First-principles data

- a-InGaZnO₄ (low density, 4.75 g/cc), O atom (bonded to 2 In and 1 Ga at 1.85 to 2.18 Å), defect-free quenched configuration #3: r2SCAN with semicore states (remark: such values missed their lab check; a learned potential made the glass) ¹⁷O C_Q 5.70 MHz